First-principles data

* low-density amorphous InGaZnO$_{4}$ (4.75 g/cm³), O atom (bonded to 2 Ga and 1 Zn at 1.83 to 1.99 Å) (the higher in coupling of 2 such), defect-free, quenched sample 4: HSE06 on r2SCAN geometries (remark: such values missed their lab check; a learned potential made the glass) ¹⁷O NMR quadrupolar coupling parameter C_Q 5.34 MHz